formula & space group & functional & vibrational Helmholtz energy A$_{vib}$ at 50 K [meV per atom] & vibrational Helmholtz energy A$_{vib}$ at 100 K [meV per atom] & vibrational Helmholtz energy A$_{vib}$ at 200 K [meV per atom] & vibrational Helmholtz energy A$_{vib}$ at 298 K [meV per atom] & vibrational Helmholtz energy A$_{vib}$ at 600 K [meV per atom] & vibrational Helmholtz energy A$_{vib}$ at 1000 K [meV per atom] \\
\hline
CoCr$_2$Se$_3$S & Cm, no. 8 & r²SCAN & 35 & 32 & 16 & -11 & -135 & -359 \\
Ba$_2$SmMoO$_6$ (barium samarium molybdenum oxide) & P$\bar{1}$, no. 2 & r2SCAN+U & 50 & 47 & 32 & 8 & -103 & -308 \\
copper(III) fluoride & R$\bar{3}$c, no. 167 & r²SCAN & 58 & 57 & 48 & 30 & -60 & -237 \\
anti-K2NiF4-type Ca$_4$P$_2$O & - & r²SCAN & 39 & 37 & 21 & -4 & -123 & -339 \\
cesium hexafluoroiridate(IV) & P$\bar{3}$m1, no. 164 & r²SCAN & 39 & 34 & 13 & -18 & -153 & -390 \\
CuAuF$_4$ (copper gold fluoride) & P$\bar{1}$, no. 2 & r²SCAN & 43 & 39 & 23 & -3 & -123 & -341 \\
K$_5$Hf$_2$F$_{13}$ (potassium hafnium fluoride) & C2/m, no. 12 & r²SCAN & 43 & 40 & 25 & 0.0 & -116 & -329 \\
gold monosulfide & C2/m, no. 12 & r2SCAN+rVV10 & 35 & 29 & 7 & -24 & -163 & -407 \\
YAlO$_2$S & P4mm, no. 99 & r²SCAN & 66 & 65 & 58 & 43 & -39 & -203 \\
MnCrSnO$_6$ (manganese chromium tin oxide) & P4$_2$nm, no. 102 & r2SCAN+U & 76 & 76 & 70 & 57 & -14 & -164 \\
Cu$_2$As (copper arsenide) & P4/nmm, no. 129 & r²SCAN & 24 & 19 & -5 & -39 & -190 & -450 \\
BaB2S4 & R-3c & r2SCAN+rVV10 & 63 & 58 & 42 & 17 & -94 & -297 \\
Ag$_2$TeO$_5$ & Cc, no. 9 & r²SCAN & 61 & 58 & 46 & 26 & -73 & -260 \\
Na3CrCl6 & P-31c & r2SCAN+U & 31 & 27 & 7 & -23 & -159 & -399 \\
Ni2TiO4 & Fd-3m & r2SCAN+U & 69 & 68 & 61 & 47 & -33 & -193 \\
Ti2In2N & R-3m & r²SCAN & 45 & 42 & 26 & 2 & -115 & -326 \\
NaLi$_2$AsO$_4$ & Pmn2$_1$, no. 31 & r²SCAN & 74 & 73 & 65 & 50 & -29 & -189 \\
Ba2PtZrO6 & Fm-3m & r²SCAN & 58 & 56 & 44 & 25 & -73 & -260 \\
NaCoRuCl$_6$ (sodium cobalt ruthenium chloride) & C2, no. 5 & r2SCAN+U & 33 & 29 & 10 & -19 & -152 & -387 \\
Rb$_3$Sc$_3$ThTe$_8$ (rubidium scandium thorium telluride) & R$\bar{3}$m, no. 166 & r2SCAN+rVV10 & 18 & 11 & -18 & -59 & -230 & -515 \\
Sc2Te & Pnma & r²SCAN & 29 & 25 & 6 & -25 & -161 & -402 \\
SrMoN$_3$ (strontium molybdenum nitride) & P1, no. 1 & r²SCAN & 70 & 69 & 59 & 41 & -47 & -219 \\
Zn$_2$Ni$_3$O$_8$ (zinc nickel oxide) & C2/m, no. 12 & r2SCAN+U & 78 & 78 & 71 & 59 & -12 & -161 \\
rubidium tetrafluoroaurate & I4/mcm, no. 140 & r²SCAN & 42 & 36 & 14 & -17 & -153 & -391 \\
Yb-Cu-Al compound YbCu$_4$Al$_8$ & I4/mmm, no. 139 & r²SCAN & 40 & 38 & 24 & 0.0 & -114 & -324 \\
gadolinium chromium borate & R32, no. 155 & r2SCAN+U & 102 & 102 & 96 & 85 & 21 & -113 \\
SrFe2(P2O7)2 & P-1 & r2SCAN+U & 93 & 91 & 84 & 70 & -4 & -152 \\
Na$_2$SrV$_4$O$_{12}$ (sodium strontium vanadium oxide) & P4/nbm, no. 125 & r²SCAN & 71 & 69 & 58 & 39 & -53 & -229 \\
Eu-Mg-Bi compound EuMg$_2$Bi$_2$ & P$\bar{3}$m1, no. 164 & r2SCAN+rVV10 & 22 & 15 & -12 & -51 & -213 & -487 \\
Sc$_6$IrO$_{12}$ (scandium iridium oxide) & R$\bar{3}$, no. 148 & r²SCAN & 69 & 68 & 61 & 47 & -31 & -191 \\
Sr2ZnSbP & P21/m & r2SCAN+rVV10 & 25 & 19 & -5 & -41 & -194 & -456 \\
Ba$_2$EuNbO$_6$ (barium europium niobium oxide) & C2/c, no. 15 & r²SCAN & 48 & 45 & 30 & 6 & -107 & -314 \\